When a shorted capacitor of polar (Pca21) ZrO2 (111) between Ru(0001) electrodes (6 cation planes thick, hcp Ru strained to fit the film, abrupt single-domain model, polarization counted from cubic fluorite, with 1/2 O removed and 1/2 N added for each outermost cation at its top interface, polarized away from the top interface, at the interface that the polarization points away from) is calculated with r2SCAN+rVV10 (remark: not checked against measurements), the areal density of N(film)–Ru(electrode) contacts is 13.1 per nm², the minimum distance between N in the film and Ru in the electrode is 2.02 angstrom, the interatomic distance averaged over N(film)···Ru(electrode) contacts is 2.07 angstrom, the areal density of O(film)–Ru(electrode) contacts is 4.4 per nm², the minimum distance between O in the film and Ru in the electrode is 2.16 angstrom and the interatomic distance averaged over O(film)···Ru(electrode) contacts is 2.22 angstrom.